DFT results

We ran LDA on TiSe2 (space group P63mc) (at 4 GPa) (remark: doubtful: it includes the strain energy of another functional's geometry) and found that its enthalpy relative to the R-3m structure is -58.65 meV/atom.